Computed values

compound, space group, functional, remark, calculated energy gap [eV]
CrB-type PrNi, -, DFT-r2SCAN, 4f levels left out, 0.00
HfB2O5, P21/c, DFT-HSE06, -, 6.30
BaGeSiO5, P2_1/c, DFT-HSE06, -, 5.81
Ba4IrO6, R-3c, r2SCAN+rVV10, -, 0.33
LiSrLa3ZnSb2O12, Pc, DFT-r2SCAN, -, 3.98
SrTa6O16, Amm2, DFT-HSE06, -, 3.88
Ra2Ba2O(O2)3, P4/nmm, DFT-HSE06, -, 3.08
ordered GeTe0.75S0.25, P2/c, DFT-HSE06, -, 0.67